First-principles data

| Crystal | System | Functional | Remark | Result |
|---|---|---|---|---|
| Si₂H₆* → 2 SiH₃* on Cl-precovered Mo(110) (8.9 Cl/nm²) | slab cell with a surface area of 1.12 nm² | harmonic transition-state theory on optB88-vdW//rev-vdW-DF2 | the same calculation in rev-vdW-DF2 missed its lab check on clean surfaces' barriers; the layer rearranges into a higher form than its reference, and a lower one may exist; only an estimate, as no saddle converged | log10 kb (s⁻¹ per site, unit coverages) at 300 °C 6.9; log10 of the unblocked reaction probability per gas-surface encounter at 300 °C (no blocking by the layer) -16.3 |
| reaction MoHCp2* → MoH(Cp)* + (Cp)* on Si-terminated tetragonal MoSi2(112) | - | harmonic transition-state theory on optB88-vdW//rev-vdW-DF2 | the same calculation in rev-vdW-DF2 missed its lab check on barriers; the surface itself rearranges | log10 kb (s⁻¹ per site, unit coverages) at 300 °C -6.8 |
| reaction 2 NH2* → NH3* + NH* on Mo/N-terminated β-Mo2N(001) | - | harmonic transition-state theory on optB88-vdW//rev-vdW-DF2 | the same calculation in rev-vdW-DF2 missed its lab check on barriers; the program warned about an electronic state; the barrier may be too low, as DFT didn't follow the whole path | log10 kb (s⁻¹ per site, unit coverages) at 300 °C 6.4 |
| reaction Al(CH3CH(CH2)CH3)2(Me-amd)* → Al(CH3CH(CH2)CH3)2* + Me-amd* on Al-terminated RuAl(100) | Me-amd: N,N'-dimethylacetamidinate | harmonic transition-state theory on RPBE//rev-vdW-DF2 | no saddle was found on the path | log10 kb (s⁻¹ per site, unit coverages) at 300 °C 6.8; log₁₀ of the surface reaction probability per collision from the gas phase at 300 °C -11.1 |
| loss of one I atom from adsorbed Al(CH₂CHCH₂)I₂ to the Al/Ni-terminated NiAl(110) surface, leaving Al(CH₂CHCH₂)I* and I* | - | harmonic transition-state theory on RPBE//rev-vdW-DF2 | - | log10 kb (s⁻¹ per site, unit coverages) at 300 °C 10.1; log₁₀ of the surface reaction probability per collision from the gas phase at 300 °C -0.9 |
| formation of HI* and Zn* from ZnI* and H* on Cu(111) | - | harmonic transition-state theory on r2SCAN+rVV10//rev-vdW-DF2 | the same calculation in rev-vdW-DF2 missed its lab check on barriers; only an estimate, as no saddle converged | log10 kb (s⁻¹ per site, unit coverages) at 300 °C 12.4 |
| reaction H₂O* + I* → HI* + OH* on Si-terminated tetragonal WSi₂(112) | - | harmonic transition-state theory on rev-vdW-DF2 | this method missed its lab check on barriers | log10 kb (s⁻¹ per site, unit coverages) at 300 °C 12.9 |
| the reaction Ti(C2H5)CpCl2* + H* → TiCpCl2* + C2H6* on Al-terminated Al3Ti(110) | - | harmonic transition-state theory on rev-vdW-DF2 | this method missed its lab check on barriers; the barrier may be far too high, as the path may not begin at the reactant's lowest pose; the path may not begin at the reactant's pose | log10 kb (s⁻¹ per site, unit coverages) at 300 °C -6.8 |
| elementary step AlH(N(CH₃)₃)* → Al(N(CH₃)₃)* + H* over Rh(111) | - | harmonic transition-state theory on rev-vdW-DF2 | this method missed its lab check on barriers | log10 kb (s⁻¹ per site, unit coverages) at 300 °C 12.3 |
| elementary step CHC* → CH* + C* on CoSi(100) with mixed Co/Si termination | - | harmonic transition-state theory on RPBE//rev-vdW-DF2 | the surface itself rearranges | log10 kb (s⁻¹ per site, unit coverages) at 300 °C 6.9 |
| SiCl2SiCl3* → SiCl3* + SiCl2* on the Sc/Si-terminated ScSi(010) surface (lattice parameters c < a < b) | - | harmonic transition-state theory on optB88-vdW//rev-vdW-DF2 | the same calculation in rev-vdW-DF2 missed its lab check on barriers; the program warned about an electronic state; only an estimate, as no saddle converged; further bonds break past the saddle | log10 kb (s⁻¹ per site, unit coverages) at 300 °C 0.1 |
| hydrogen loss from adsorbed Si₂H₆ (Si₂H₆* → SiH₃SiH₂* + H*) on the Si/Ti-terminated C54-TiSi₂(131) slab with bulk axes a < b < c | - | harmonic transition-state theory on r2SCAN+rVV10//rev-vdW-DF2 | the same calculation in rev-vdW-DF2 missed its lab check on barriers; an adsorbate has partly split | log10 kb (s⁻¹ per site, unit coverages) at 300 °C 7.3 |